Computed values

We ran r2SCAN on the (0 1 0) Nb₂Te₃ surface (space group P2₁/m, no. 11) (7.2 Å film) and found that its surface energy γ is 0.67 J m⁻².
When the (110) surface of Ti3SiO (space group Cmcm) (9.0 Å film) is calculated with LDA (remark: doubtful: it includes the strain energy of another functional's geometry), the surface energy γ is 2.56 J m⁻².